With r2SCAN, we obtain for cadmium replacing aluminum in τ-manganese aluminum in P4/mmm (substitution level 1/16) (remark: doubtful: the k-mesh, or the interpolation on it, may be too coarse) a relative change in volume per atom of 3.444 %.

With PBEsol, we obtain for Hf2GaC (11-20) in R-3m (6.5 Å thick layer) a surface energy per unit area of 2.59 J/m^2.

With AM05, we obtain for Ti2ZrMoC4 in R3m a DOS within ~0.4 eV of EF of 0.302 states/eV per atom.

With PBEsol, we obtain for MnFe2Ni3 (110) in Amm2 (7.4 Å thick layer) a vacuum work function of 4.28 eV.

With PBEsol, we obtain for PtAg3 (311) in Pm-3m (4.8 Å thick layer) a surface energy per unit area of 1.39 J/m^2.

With HSE06, we obtain for the (10-10) surface of ScIrGa in P-62m (6.1 Å film) a DOS within ~0.2 eV of EF of 0.468 states/eV per atom.

With PBEsol, we obtain for Pt2Cu5Ge in Pbam a bulk modulus K of 189 GPa.

With HSE06, we obtain for TaNb5Ir2 in P-4m2 a DOS within ~0.4 eV of EF of 0.481 states/eV per atom.

With HISS, we obtain for Mg4Y5Ag in P4/mmm a DOS within ~0.4 eV of EF of 0.715 states/eV per atom.

Calculations on a two-dimensional (2D) nanosheet of GdSI in Pmmn (thickness of 2 layers) with PET-OMat-S+D3(BJ) (machine-learned potential) yield a cleavage energy Ecl of 0.22 J/m^2.

With HSE06, we obtain for CaY4Rh5 in P4/mmm a theoretical band-gap energy of 0.00 eV.

With TASK, we obtain for a sheet of W2Se3Te in P2/m (2 layers) a theoretical band-gap energy of 1.38 eV.